Within HSEsol, a (10-10) slab of Sc₃AgIn₂ [P-3m1, #164] (12.8 Å film) (remark: doubtful: it includes the strain energy of another functional's geometry) is found to have a surface energy of 1.32 J/m2. Within PBEsol, a (0 0 1) slab of Cu₂RhSe₄ [P2/m, #10] (17.1 Å film) is found to have a surface energy of 0.56 J/m2. A (1 1 0) slab of NbCuAl [I4mm, #107] (12.2 Å film) was studied in HSE06 (remark: doubtful: it includes the strain energy of another functional's geometry), where its surface energy equals 1.94 J/m2. Within r²SCAN+SOC, a (1 1 0) slab of ordered Hf₀.₅Ti₁.₅Cu [P4mm, #99] (8.4 Å film) (remark: doubtful: it includes the strain energy of another functional's geometry) is found to have a surface energy of 2.12 J/m2. The (100) surface of NiAgZn4 [C2/m] (4.3 Å film) was studied in HSE06 (remark: doubtful: it includes the strain energy of another functional's geometry), where its surface energy equals 1.01 J/m2. Within r²SCAN, a (0 1 0) slab of In₂AlP₃ [Cm, #8] (18.3 Å film) is found to have a surface energy of 0.85 J/m2. Within LDA, the (100) surface of Ti2RhSi2 [P4/mbm] (6.1 Å film) (remark: doubtful: it includes the strain energy of another functional's geometry) is found to have a surface energy of 2.63 J/m2. A (1 1 0) slab of Y₃Cu₂Al [P4/mmm, #123] (9.7 Å film) was studied in HSE06 (remark: doubtful: it includes the strain energy of another functional's geometry), where its surface energy equals 1.15 J/m2. Within PET-OMAD-S (machine-learned potential), a (11-20) slab of ordered Cd₀.₂Zn₀.₈S₀.₄Te₀.₆ [R3m, #160] (6.2 Å film) is found to have a surface energy of 0.32 J/m2. Within PET-OMat-S (machine-learned potential), a (1 0 0) slab of LaPd₂SbP [P4/nmm, #129] (8.9 Å film) is found to have a surface energy of 0.78 J/m2. A (11-20) slab of B₂NP [R3m, #160] (5.8 Å film) was studied in PET-MAD-S 1.6 (machine-learned potential), where its surface energy equals -0.38 J/m2. Within HSE06, a (0 1 0) slab of CdZn₂Se₃ [Cc, #9] (6.1 Å film) is found to have a surface energy of 0.37 J/m2.